Computed values

| Crystal | Symmetry | Case | Functional | Remark | Result |
|---|---|---|---|---|---|
| ordered CdS0.75Se0.25 | P3m1, No. 156 | nitrogen atom occupying a sulfur lattice site (site 3 of 3), substituted fraction x = 1/12 | AM05 | doubtful: it includes the strain energy of another functional's geometry | substitution energy 3.42 eV |
| MgZn5O6 | Cm, No. 8 | - | PBE | - | lattice constant a 17.06 Å; lattice parameter b 3.294 Å; unit-cell parameter c 5.281 Å |
| ordered W0.5Mo0.5Si2 | C2/m, No. 12 | - | PBEsol | - | lowest Γ-point phonon frequency excluding acoustic modes (imaginary reported as negative) 163.5 cm^-1 |
| α-iron | - | substitutional manganese dopant, with 6.25% manganese | PBE | - | mean density of states in a window of roughly ±0.4 eV centred on E_F 0.964 states/eV per atom; degree of spin polarisation around E_F 32.72 %; net spin magnetic moment per cell 32.36 Bohr magnetons; max. atomic spin moment m_s 2.310 Bohr magnetons |
| Ga6TeSe5 | - | nanosheet | r²SCAN | - | average nearest-neighbor distance ⟨d_NN⟩ 2.457 Å; thickness d from the bottommost to the topmost atom 5.152 Å; lattice constant a 3.829 Å; lattice parameter b 22.49 Å; average nearest-neighbor distance around Te (CN = 3) 2.655 Å; average nearest-neighbor distance around Se (CN = 3) 2.477 Å |
| TaNbO5 | Pm, No. 6 | - | revTPSS | - | calculated widest DOS gap near the Fermi level E_F 1.853 eV; calculated occupied-unoccupied gap 1.853 eV |
| BaAgAs(11-20) | P6_3/mmc, No. 194 | film thickness 9.1 Å | PET-MAD-S 1.6 (machine-learned potential) | - | surface energy per unit area 0.77 J m-2 |
| SnGe2Si9 | Cm, No. 8 | - | HSE06 | - | calculated band-gap energy 0.87 eV |
| Al3GaAs2Sb2 | Pm | - | AM05 | - | energy of mixing ΔE_mix (reference states: Ga2AsSb and Al2AsSb, both in space group R3m) 2.388 meV atom⁻¹ |
| wolframite-type manganese molybdate | - | iron atom occupying a manganese lattice site, substituted fraction x = 1/4 | PBEsol | not the ground state | lattice constant a 4.650 Å; lattice parameter b 5.648 Å; unit-cell parameter c 4.926 Å; ⟨d_NN⟩ (dopant site, 6-fold coordination) 2.043 Å; ΔV/V (per-atom volumes) -0.838 % |
| rock-salt zirconium mononitride(110) | - | film thickness 11.4 Å | PW91 | - | mean density of states in a window of roughly ±0.2 eV centred on E_F 0.426 states/eV per atom |
| ordered Al0.75In0.25 | I4/mmm, No. 139 | - | PET-MAD-S 1.6 (machine-learned potential) | - | average volume per atom 18.3 Å³/atom |
| CoCuSi2(010) | Pmn2_1, No. 31 | film thickness 10.4 Å | PBE | - | mean density of states in a window of roughly ±0.2 eV centred on E_F 0.417 states/eV per atom |
| Hf4TiN5 | C2/m | neutral N vacancy (next to 6 Hf), 30-atom cell, from the pure elements | SCAN | doubtful: it includes the strain energy of another functional's geometry | energy of formation 3.83 eV |
| NaBiSn2O6 | R3, No. 146 | indium atom occupying a tin lattice site (site 2 of 2), substituted fraction x = 1/6 | PBEsol | - | net spin magnetic moment per cell 0.932 Bohr magnetons; max. atomic spin moment m_s 0.153 Bohr magnetons |
| NaZn2Ga2(100) | I4/mmm, No. 139 | film thickness 7.9 Å | PBEsol | - | E_vac − E_F 3.48 eV |
| TaWMoN3 | P3m1, No. 156 | - | optB88-vdW | - | mean density of states in a window of roughly ±0.4 eV centred on E_F 0.477 states/eV per atom |
| tetragonal rutile vanadium dioxide(100) | - | film thickness 4.5 Å | PBEsol | - | mean density of states in a window of roughly ±0.2 eV centred on E_F 0.391 states/eV per atom; degree of spin polarisation around E_F 97.07 % |
| NaLiAsPN4 | I-4 | C substituting for N, 1 in 16 | PBEsol | - | substitution energy 3.54 eV |
| ordered TiSi0.5Ge0.5(010) | P-6m2, No. 187 | film thickness 5.2 Å | PBE | doubtful: it includes the strain energy of another functional's geometry | surface energy per unit area 1.71 J m-2 |
| thortveitite-type YDS(110) | - | film thickness 5.4 Å | PET-MAD-S 1.6 (machine-learned potential) | - | surface energy per unit area 1.28 J m-2 |
| In2Al3As4Sb | Cm, No. 8 | tellurium atom occupying an arsenic lattice site (site 4 of 4), substituted fraction x = 1/12 | r2SCAN0 | doubtful: the step to a band edge, which was taken from another method's bands, may not hold here | calculated occupied-unoccupied gap 0.000 eV |
| ScGe2SbTe5 | P3m1, No. 156 | neutral germanium vacancy (site 2 of 2), 36 atoms per supercell, pure elements as reference | LDA | doubtful | energy of formation 0.47 eV |
| ordered ZrBr1.5Cl2.5 | P1, No. 1 | - | LDA | doubtful | orientationally averaged effective hole mass (harmonic average) 2.892 m₀ |